Within r²SCAN, CaMgZnN2 in P2/c, No. 13 is found to have an effective mass of electrons of 0.20 m_e. Within PET-MAD-S 1.6 (machine-learned potential), Al2AsSb in R3m (-1% uniaxial strain along [11-20]) is found to have a volume of 26.0 Å3/atom. Within PBEsol, monoclinic titanium monoxide (-1% biaxial strain in the (001) plane) (remark: doubtful) is found to have a DOS within ~0.2 eV of EF of 0.378 states/eV per atom. cesium lead bromide in Amm2, No. 38 was studied in MACE-MPA-0 (machine-learned potential), where its energy per atom referenced to the Pm-3m structure equals -12.86 meV per atom.